First-principles data

1. HfZrO4 (space group Pc), Si on Hf's site next to Si on Hf's site, polar orthorhombic phase, Hf and Zr in alternate (001) planes, charge +1, spin 1/2, about C1 symmetry, nucleus: O with 1 Si at 1.65 Å and 2 Zr at 2.18 to 2.34 Å, 2.56 Å from the atom with the most spin: hybrid DFT (HSE06) (remark: a lower, rearranged state exists) isotropic ¹⁷O hyperfine coupling a -14.9 MHz, axial ¹⁷O hyperfine coupling b (A∥ = a + 2b) -9.30 MHz, quadrupole coupling eQVzz/h of ¹⁷O -4.31 MHz, field-gradient asymmetry η 0.36, net spin on the atom (in its Voronoi cell) 0.051 electrons, net s spin on the atom (in its PAW sphere) 0.002 electrons
2. Si2H6* → SiH3SiH2* + H* on Si-terminated CoSi2(111) with 3.4 EtCp nm⁻² preadsorbed, periodic surface cell of 1.49 square nanometres: harmonic transition-state theory on r²SCAN+rVV10//rev-vdW-DF2 (remark: the same calculation in rev-vdW-DF2 missed its lab check on clean surfaces' barriers; the layer has a lower arrangement that the search missed; the barrier may be too high, as the path starts above the reactants' lowest state; a lower path may have been missed) log10 of the forward rate constant in s⁻¹ (200 °C) -6.4, log10 of the forward rate constant in s⁻¹ (300 °C) -3.3, log10 of the forward rate constant in s⁻¹ (400 °C) -1.1, log10 of the reaction probability per collision from the gas (300 °C, if the layer doesn't block it) -15.6
3. Cu/O/Cu sandwich with fcc (111) leads and an O coverage of 28.6 atoms/nm², bottom layer first, close-packed rows kept parallel, leads in twinned orientation: LAK + Landauer transport (remark: the same calculation in r2SCAN missed its lab check on sharp joins of pure metals; an idealized interface; a lower structure may exist) specific resistance 84.1 fΩ m², mean electron reflection probability 98.9 %, Landauer conductance per area 0.01177 ×10¹⁵ S/m²
4. BP (F-43m) with C on 3.12% of the B sites (1.3×10²¹ cm⁻³), periodic array of neutral dopants, at the undoped r2SCAN lattice, no spin-orbit coupling: TASK on r²SCAN geometries (remark: not checked against measurements) Fermi level above the conduction band edge (undoped host with as many electrons in rigid bands) 0.318 eV, density of states at the Fermi level (undoped host with as many electrons in rigid bands) 6.4e+21 per eV per cm³
5. amorphous indium gallium zinc oxide with an atomic ratio of In:Ga:Zn = 3:2:1, O atom (bonded to 1 In, 2 Ga and 1 Zn; 3.68 Å from the defect) at interstitial H (charge -1; as a hydroxyl; nearest metals Ga at 2.4 Å, In at 2.8 Å, Zn at 2.9 Å, Zn at 3.0 Å and Ga at 3.6 Å): DFT (r2SCAN) (remark: not checked against measurements; a learned potential made the glass; it may ionize in a larger cell; metals trap two of the electrons, and in HSE06 such forms are almost never as stable as charge +1; includes a lasting rearrangement of the glass; without the cell's charged background, about 0.2 eV higher per unit of positive charge; with the core hole its sign may differ) initial-state O 1s binding-energy shift (relative to its element's mean in the defect-free film) 0.29 eV, initial-state O 1s binding-energy shift (relative to the same atom without the defect) 0.21 eV
6. CH2 on C6H6/Mo(110) at a precoverage of 1.7 C6H6/nm², periodic surface cell of 1.75 square nanometres: optB88-vdW//rev-vdW-DF2 (remark: the same calculation in rev-vdW-DF2 missed its lab check on clean surfaces; the clean surface's cell may differ in width) change in adsorption energy from the clean surface (positive if weaker) -0.04 eV
7. bare Pt(111), O atom (in C12H9Co2O6; bonded to C; O-C 1.14 Å; one of 2 alike) of reacted dicobalt hexacarbonyl tert-butylacetylene (split into C12H9Co2O6 (on Pt) and H (on Pt)), coverage 0.94 per nm²: r²SCAN on r²SCAN+rVV10 geometries (remark: other products may be lower) Bader charge of O (ground state) -1.11 e
8. interstitial C near the interface between nitrided SiO2 and the polar faces of 4H-SiC, 0.4 Å into the 4H-SiC from interface 1, the Si face, (0001), of 4H-SiC against nitrided SiO2, bonded to 4 Si at charge +2, bonded to 4 Si at charge -2: hybrid DFT (HSE06) (remark: one site in one model; shallow levels aren't counted; the defect moves or rebonds away from this site; a charge may be bound only by the small cell; its depth differs with its charge) stable charge with the Fermi level at the VBM of 4H-SiC 2 e, stable charge with the Fermi level at the CBM of 4H-SiC -2 e
9. gas-phase formation of Si(CH3)3(OCH3) and Al(CH3O)(CH3)2 from Si(CH3)2(OCH3)2 and Al(CH3)3 via ligand exchange: transition-state theory with Eckart tunneling on r²SCAN-D4//ωB97X-D3(BJ) (remark: not checked against measurements) log10 of the rate constant in cm³ molecule⁻¹ s⁻¹ (100 °C, high-pressure limit) -22.1, log10 of the rate constant in cm³ molecule⁻¹ s⁻¹ (200 °C, high-pressure limit) -20.9, log10 of the rate constant in cm³ molecule⁻¹ s⁻¹ (300 °C, high-pressure limit) -20.1, log10 of the rate constant in cm³ molecule⁻¹ s⁻¹ (400 °C, high-pressure limit) -19.5
10. gallium vacancy in the vicinity of the interface between a pseudomorphic Al0.5Ga0.5N layer and GaN(0001), 1.0 Å into Al0.5Ga0.5N from interface 2, N-face GaN (000-1) / Al0.5Ga0.5N, 4-fold N coordination: hybrid DFT (HSE06) (remark: one site in one model; the defect moves or rebonds away from this site; this method missed its lab check) isotropic N-14 hyperfine coupling of the atom with the most spin (charge state +4) 28.3 MHz
11. amorphous indium gallium zinc oxide with an atomic ratio of In:Ga:Zn = 1:3:6, O atom (bonded to 2 Ga and 1 Zn; 2.72 Å from the defect) at an O vacancy holding one H (charge -1; as H on metal; the missing O was bonded to 2 Ga and 1 Zn; nearest metals Ga at 1.7 Å, Zn at 1.9 Å, Ga at 2.5 Å, Zn at 3.2 Å and Ga at 3.3 Å): DFT (r2SCAN) (remark: not checked against measurements; a learned potential made the glass; it may ionize in a larger cell; metals trap two of the electrons, and in HSE06 such forms are almost never as stable as charge +1; without the cell's charged background, about 0.2 eV higher per unit of positive charge; with the core hole its sign may differ) initial-state O 1s binding-energy shift (relative to its element's mean in the defect-free film) 0.30 eV, initial-state O 1s binding-energy shift (relative to the same atom without the defect) -0.08 eV
12. α-Al2O3 (space group R-3c), substitutional C on the Al site adjacent to substitutional Ca on the Al site, charge -3, spin 1/2, about C1 symmetry, nucleus: Ca with 6 O at 2.06 to 2.40 Å and 1 C at 2.75 Å, part of the defect, 2.75 Å from the atom with the most spin: hybrid DFT (HSE06) (remark: the isotropic part lacks core polarization) principal ⁴³Ca hyperfine value (smallest in size) 0.33 MHz, principal ⁴³Ca hyperfine value (middle in size) 0.64 MHz, principal ⁴³Ca hyperfine value (largest in size) 0.82 MHz
13. amorphous indium gallium zinc oxide with an atomic ratio of In:Ga:Zn = 4:1:1, O atom (of a hydroxyl; neighbours Zn at 2.06 Å (which has 4 O), Zn at 2.18 Å (4 O), In at 2.35 Å (6 O); H at 0.969 Å; 0.97 Å from the defect) at an O vacancy holding two H (charge +2; as one H on metal and a hydroxyl; the missing O was bonded to 3 In and 1 Zn; nearest metals In at 2.1 Å, In at 2.3 Å, Zn at 2.3 Å, In at 2.6 Å and Ga at 3.3 Å): DFT (r2SCAN) (remark: such values missed their lab check; a learned potential made the glass) quadrupole coupling C_Q of ¹⁷O -6.09 MHz, field-gradient asymmetry η 0.04
14. 4H-SiC (space group P63mc), Al on Si's site next to Si on C's site, on the quasi-cubic site of C and the quasi-cubic site of Si, net spin 0 μB at charge +1 and 1 μB at charge 0: hybrid DFT (HSE06) (remark: such values missed their lab check) relaxation energy (charge +1, from the geometry of charge 0) 0.46 eV, Huang Rhys factor (charge +1, from the geometry of charge 0) 11, effective phonon energy (charge +1, along the +1/0 configuration coordinate) 36 meV, relaxation energy (charge 0, from the geometry of charge +1) 0.50 eV, Huang Rhys factor (charge 0, from the geometry of charge +1) 12, effective phonon energy (charge 0, along the +1/0 configuration coordinate) 37 meV
15. the reaction HCl* → Cl* + H* on Ru/Si-terminated CsCl-type RuSi(110) precovered with 3.1 Cl per nm², 0.97 nm² cell: r²SCAN+rVV10//rev-vdW-DF2 (remark: not checked against measurements; an adsorbed state may be short-lived) reaction energy (each species adsorbed separately) -1.09 eV
16. isolated Zr atom on substrate-free 1T-PtSe2 single layer with a cross-layer Se vacancy pair on nearest-neighbour top and bottom sites: RPBE on r²SCAN+rVV10 geometries (remark: the same calculation in r2SCAN+rVV10 missed its lab check; may not be converged) energy relative to the free atom (at the transition state for passing through) -5.94 eV, energy relative to an adatom on the pristine sheet (at the transition state for passing through) -2.65 eV